Calculated properties

formula	method	remark	result
cubic La (110) contact on BaMgF₄ (010)	r²SCAN+rVV10 with HSE06 band edges	this method failed a lab check: a barrier's change between two metals on one substrate	Schottky barrier to the conduction band 1.53 eV; Schottky barrier to the valence band 7.94 eV
Ti₅Al₂C₃ (0001) contact on CaNb₂O₆ (010)	r²SCAN+rVV10 with HSE06 band edges	this method failed a lab check: a barrier's change between two metals on one substrate	Schottky barrier to the conduction band 0.83 eV; Schottky barrier to the valence band 4.45 eV
F-43m ZnS(100) on P42/nmc ZrO2(100)	r²SCAN+rVV10	-	ideal work of separation 1.21 J m-2; minimum distance across the interface d_min 1.94 Å; interface dipole barrier 1.30 eV
ZnSb₂O₆ (100)/MgSb₂O₆ (100)	r²SCAN+rVV10	-	ideal work of separation 3.27 J m-2; minimum distance across the interface d_min 1.99 Å; interface dipole barrier -0.06 eV
interface between Bi and InAs (001)	r²SCAN with HSE06 band edges	this method failed a lab check: a barrier's change between two contacts on one III–V crystal; this method failed a lab check: a barrier's change between two nitrides or other such compounds on Si or Ge	Schottky barrier to the conduction band -0.19 eV; Schottky barrier to the valence band 0.44 eV
ZnS0.25Se0.75/Zn0.875Cd0.125S0.0625Se0.9375 on GaAs(110)	HSE06+SOC	-	ΔE_c (second layer relative to the first layer) -0.068 eV; ΔE_v (first layer relative to the second layer) -0.123 eV; calculated bandgap of the first layer 2.367 eV; calculated bandgap of the second layer 2.176 eV
Lu₂Ti₂O₇ (110)/ZnAl₂S₄ (110)	r²SCAN+rVV10	-	ideal work of separation 0.81 J m-2; minimum distance across the interface d_min 1.77 Å; interface dipole barrier -1.50 eV
Ni₅Ge₃ (100)/MgF₂ (110)	r²SCAN+rVV10	this method failed a lab check: work of separation	ideal work of separation 0.66 J m-2
junction between InP₀.₆₂₅As₀.₃₇₅ and In₀.₉₃₇₅Al₀.₀₆₂₅As₀.₂₅P₀.₇₅ on a (001) InP substrate	HSE06+SOC	-	ΔE_c (second layer relative to the first layer) 0.144 eV; ΔE_v (first layer relative to the second layer) 0.125 eV; calculated bandgap of the first layer 0.956 eV; calculated bandgap of the second layer 1.225 eV
Ag (111) on top of Na₂O (111) (antifluorite type)	r²SCAN+rVV10	-	interfacial separation 2.88 Å
LaSn₃ (110)/ZnSnP₂ (110)	r²SCAN+rVV10	this method failed a lab check: work of separation	ideal work of separation 1.30 J m-2
P4/mmm NbIr(110) on Cmcm BaPdS2(110)	r²SCAN+rVV10	this method failed a lab check: work of separation	ideal work of separation 2.51 J m-2
I4/mmm WSi2(101) on Pnma YF3(010)	r²SCAN+rVV10	this method failed a lab check: work of separation	ideal work of separation 0.26 J m-2
ScAuSn (110) on a Ba₂ZnAs₂ (010) substrate	r²SCAN+rVV10 with HSE06 band edges	-	ΔE_v (film relative to the substrate) 1.09 eV; ΔE_c (film relative to the substrate) 0.13 eV
BiOCl (001)/RbHoS₂ (10-11)	r²SCAN+rVV10	-	ideal work of separation 0.18 J m-2; minimum distance across the interface d_min 3.09 Å; interface dipole barrier 0.63 eV
junction between LaInO₃ and Sr₀.₅Ba₀.₅ZrO₃ on a (001) LaInO₃ substrate	a dielectric-dependent hybrid+SOC	-	ΔE_v (first layer relative to the second layer) 0.507 eV; calculated bandgap of the first layer 4.780 eV; calculated bandgap of the second layer 5.492 eV
Zr₂Ni (101)/CuGaSe₂ (101)	r²SCAN+rVV10	this method failed a lab check: work of separation	ideal work of separation 2.50 J m-2
interface between W and F-terminated diamond (001)	r2SCAN	-	energy per unit interface area 0.08 J m-2
Cu (100)/Ge (100)	r²SCAN+rVV10	-	minimum distance across the interface d_min 2.36 Å; interface dipole barrier 0.08 eV
Ta5Si3 on Si(001), with segregated Zn	r2SCAN	-	energy per unit interface area 1.58 J m-2
Cd (0001) on top of Sr-terminated SrSnO₃ (010) (orthorhombic perovskite type)	r²SCAN+rVV10 with HSE06 band edges	-	Schottky barrier to the conduction band 0.60 eV
interface between TaPd₃ and ZnO (10-10)	r²SCAN with HSE06 band edges	this method failed its lab check	Schottky barrier to the conduction band -0.14 eV; Schottky barrier to the valence band 2.64 eV
junction between Mg₀.₃₇₅Cd₀.₆₂₅Te and CdTe on a (001) CdTe substrate	HSE06+SOC	-	ΔE_c (second layer relative to the first layer) -0.338 eV; ΔE_v (first layer relative to the second layer) -0.227 eV; calculated bandgap of the first layer 1.831 eV; calculated bandgap of the second layer 1.266 eV
Ba₃SnO (110) contact on ZnSnP₂ (110)	r²SCAN+rVV10 with HSE06 band edges	this method failed a lab check: a barrier's change between two metals on one substrate	Schottky barrier to the conduction band 0.59 eV; Schottky barrier to the valence band 1.13 eV
interface between IrSn₂ and O-terminated diamond (001)	r²SCAN with HSE06 band edges	this method failed its lab check	Schottky barrier to the conduction band 2.65 eV; Schottky barrier to the valence band 2.65 eV
RuAl(110) on Hf-ended SrHfO3(101) (orthorhombic perovskite structure)	r²SCAN+rVV10	-	interfacial separation 2.05 Å
interface between TiIr and Si (110)	r2SCAN	-	energy per unit interface area 0.43 J m-2
Pt₃Mn on top of Al₂O₃	r²SCAN with HSE06 band edges	a learned potential made the glass; doubtful	Schottky barrier to the valence band 3.19 eV
Zr2Cu on c-BN(110)	r²SCAN with HSE06 band edges	this method failed its lab check	Schottky barrier to the conduction band 3.24 eV; Schottky barrier to the valence band 2.55 eV
trigonal Si₃N₄ (10-10)/hexagonal GaN (11-20)	r²SCAN+rVV10	-	ideal work of separation 2.42 J m-2; minimum distance across the interface d_min 1.83 Å; interface dipole barrier 2.17 eV
1L-SnS₂/1L-PtS₂	r²SCAN+rVV10	-	interfacial binding energy (E_b) 13.37 meV/Å^2; interlayer spacing 3.397 Å; interfacial dipole step ΔV -0.057 eV
Pm-3m BaZrO3(100) on P63/mmc Ti(10-10)	r²SCAN+rVV10	it rests on a soft mode; this method missed its lab check	film's through-thickness static dielectric constant κ 48.6